single Br atom inserted into amorphous Ta₃₆Si₁₄N₅₀, averaged over cells; r2SCAN (remark: not checked against measurements; a most stable site has a host atom moved to another place, and a lower one may have been missed; one hop may have a higher saddle; an unconverged hop may be higher; leaves out a cell with no converged saddle; a learned potential made the glass); ZPE correction to the diffusion activation energy 0.00 eV